Computed values

crystal; symmetry; case; theory; remark; total magnetization of the cell [μB]; maximum atom-resolved spin moment [μB]
Rb2K2RhO4; C2/m, #12; Fe atom occupying a Rh lattice site, sublattice concentration 1/4; DFT-PBEsol; -; 13; 2.731
In2Ga4PAs5; P3m1, #156; Pb atom occupying an In lattice site (next to 1 As and 3 P), sublattice concentration 1/8; r2SCAN+rVV10; doubtful: the moment doesn't fit the electron count, so bands are partly filled on this k-mesh; 0.556; 0.079
epsilon-iron monosilicide; P213, #198; Ir atom occupying a Si lattice site, doped with 12.5% iridium; DFT-r2SCAN; doubtful: the moment doesn't fit the electron count, so bands are partly filled on this k-mesh; 13.39; 2.340
Cs2Mn3Se4; Ibam, #72; neutral Mn self-interstitial, 36-atom simulation cell; DFT-PBEsol; "not the ground state; doubtful: it relaxed to a cell whose proportions differ from the given one's by over 8%"; 63; 4.318